First-principles data

According to harmonic transition-state theory on r2SCAN+rVV10//rev-vdW-DF2, the step with initial state cyclo[C(C)CCHCHCHCH]* and final state CCHCHCHCHCC* on Ru (10-15) (remark: the same calculation in rev-vdW-DF2 missed its lab check on barriers) has a log10 of the forward rate constant in s⁻¹ (200 °C) of 4.7, a log10 of the forward rate constant in s⁻¹ (300 °C) of 6.2, a log10 of the forward rate constant in s⁻¹ (400 °C) of 7.3 and a log10 of the backward rate constant in s⁻¹ (300 °C) of 8.7.
At the harmonic transition-state theory on r2SCAN+rVV10//rev-vdW-DF2 level, δ-Ni2Si(100) (axes b < a < c), Ni-terminated: cyclo[C(CH2)CHCHCHCH]* → cyclo[C(CH)CHCHCHCH]* + H* (remark: the same calculation in rev-vdW-DF2 missed its lab check on barriers) shows a log10 of the forward rate constant in s⁻¹ (200 °C) of 1.1, a log10 of the forward rate constant in s⁻¹ (300 °C) of 3.2, a log10 of the forward rate constant in s⁻¹ (400 °C) of 4.7, a log10 of the backward rate constant in s⁻¹ (300 °C, per site at unit coverages) of 7.5 and a log10 of the reaction probability per collision from the gas (300 °C) of 0.0.
According to harmonic transition-state theory on optB88-vdW//rev-vdW-DF2, CNH* → CN* + H* on the Si/Ti-terminated C54-TiSi2(131) surface (lattice parameters a < b < c) (remark: the same calculation in rev-vdW-DF2 missed its lab check on barriers) has a log10 of the forward rate constant in s⁻¹ (200 °C) of 3.0, a log10 of the forward rate constant in s⁻¹ (300 °C) of 4.8, a log10 of the forward rate constant in s⁻¹ (400 °C) of 6.1 and a log10 of the backward rate constant in s⁻¹ (300 °C, per site at unit coverages) of 4.2.
According to harmonic transition-state theory on optB88-vdW//rev-vdW-DF2, the reaction Mo(CH3C(CH2)(CH3)N)((CH3)3CN)(N(CH3)2)2* → Mo((CH3)3CN)(N(CH3)2)2* + CH3C(CH2)(CH3)N* on Mo(110) (remark: the same calculation in rev-vdW-DF2 missed its lab check on barriers; only an estimate, as no saddle converged) has a log10 of the forward rate constant in s⁻¹ (200 °C) of 4.8, a log10 of the forward rate constant in s⁻¹ (300 °C) of 6.4, a log10 of the forward rate constant in s⁻¹ (400 °C) of 7.5 and a log10 of the backward rate constant in s⁻¹ (300 °C, per site at unit coverages) of -8.2.
According to harmonic transition-state theory on rev-vdW-DF2, the CH4* → CH3* + H* step on ruthenium/silicon-terminated CsCl-type RuSi(110) (remark: this method missed its lab check on barriers) has a log10 of the forward rate constant in s⁻¹ (200 °C) of 1.0, a log10 of the forward rate constant in s⁻¹ (300 °C) of 2.7, a log10 of the forward rate constant in s⁻¹ (400 °C) of 3.8, a log10 of the backward rate constant in s⁻¹ (300 °C, per site at unit coverages) of 8.3 and a log10 of the reaction probability per collision from the gas (300 °C) of -8.8.
According to harmonic transition-state theory on rev-vdW-DF2, the reaction AlCl3* + CuI* → AlCl3I* + Cu* on the Al-terminated θ-CuAl2(001) surface (remark: this method missed its lab check on barriers) has a log10 of the forward rate constant in s⁻¹ (200 °C, per site at unit coverages) of 3.8, a log10 of the forward rate constant in s⁻¹ (300 °C, per site at unit coverages) of 5.3 and a log10 of the forward rate constant in s⁻¹ (400 °C, per site at unit coverages) of 6.3.
At the harmonic transition-state theory on r2SCAN+rVV10//rev-vdW-DF2 level, the reaction Rh(acac)(CO)2* + O* → Rh(acac)(CO)* + CO2* on Rh(111) precovered with 7.6 O per nm² (1.57 nm² cell, acac: acetylacetonate) (remark: the same calculation in rev-vdW-DF2 missed its lab check on clean surfaces' barriers; the layer rearranges into a higher form than its reference, and a lower one may exist; the search may have missed a lower arrangement of the layer; the barrier may be too low, as DFT didn't follow the whole path; DFT didn't follow the whole path; the slab's lower magnetic state isn't used; may be too fast, as any rise to the separated fragments isn't counted) shows a log10 of the forward rate constant in s⁻¹ (200 °C, per site at unit coverages) of 5.0, a log10 of the forward rate constant in s⁻¹ (300 °C, per site at unit coverages) of 6.4 and a log10 of the forward rate constant in s⁻¹ (400 °C, per site at unit coverages) of 7.5.
At the harmonic transition-state theory on optB88-vdW//rev-vdW-DF2 level, the reaction Al(CH3)3F* + TiF3* → Al(CH3)2F* + Ti(CH3)F3* on Al-terminated Al3Ti(110) (remark: the same calculation in rev-vdW-DF2 missed its lab check on barriers) shows a log10 of the forward rate constant in s⁻¹ (200 °C, per site at unit coverages) of 10.8, a log10 of the forward rate constant in s⁻¹ (300 °C, per site at unit coverages) of 11.1, a log10 of the forward rate constant in s⁻¹ (400 °C, per site at unit coverages) of 11.3 and a log10 of the backward rate constant in s⁻¹ (300 °C, per site at unit coverages) of 4.5.
At the harmonic transition-state theory on RPBE//rev-vdW-DF2 level, CH3N(CH2)NH2* dissociation to CH3NCH2* + NH2* on β-Mo2N(001) (Mo/N termination) shows a log10 of the forward rate constant in s⁻¹ (200 °C) of 11.0, a log10 of the forward rate constant in s⁻¹ (300 °C) of 11.5, a log10 of the forward rate constant in s⁻¹ (400 °C) of 11.8 and a log10 of the backward rate constant in s⁻¹ (300 °C, per site at unit coverages) of -6.0.
According to harmonic transition-state theory on optB88-vdW//rev-vdW-DF2, H2O* + Cl* → HCl* + OH* on the Si-terminated (10-11) surface of hexagonal MoSi2 (remark: the same calculation in rev-vdW-DF2 missed its lab check on barriers) has a log10 of the forward rate constant in s⁻¹ (200 °C, per site at unit coverages) of 8.8, a log10 of the forward rate constant in s⁻¹ (300 °C, per site at unit coverages) of 9.4, a log10 of the forward rate constant in s⁻¹ (400 °C, per site at unit coverages) of 9.8 and a log10 of the backward rate constant in s⁻¹ (300 °C, per site at unit coverages) of 9.7.
According to harmonic transition-state theory on optB88-vdW//rev-vdW-DF2, the decomposition of the SiH adsorbate to H and Si adatoms on tungsten (110) (remark: the same calculation in rev-vdW-DF2 missed its lab check on barriers; the saddle is mainly another motion than the bond's breaking) has a log10 of the forward rate constant in s⁻¹ (200 °C) of 9.8, a log10 of the forward rate constant in s⁻¹ (300 °C) of 10.4, a log10 of the forward rate constant in s⁻¹ (400 °C) of 10.8 and a log10 of the backward rate constant in s⁻¹ (300 °C, per site at unit coverages) of 7.8.
According to harmonic transition-state theory on r2SCAN+rVV10//rev-vdW-DF2, MoBr3(a) → MoBr2(a) + Br(a) on the Si-terminated (110) face of Mo3Si (remark: the same calculation in rev-vdW-DF2 missed its lab check on barriers) has a log10 of the forward rate constant in s⁻¹ (200 °C) of 10.1, a log10 of the forward rate constant in s⁻¹ (300 °C) of 10.5, a log10 of the forward rate constant in s⁻¹ (400 °C) of 10.8 and a log10 of the backward rate constant in s⁻¹ (300 °C, per site at unit coverages) of 10.7.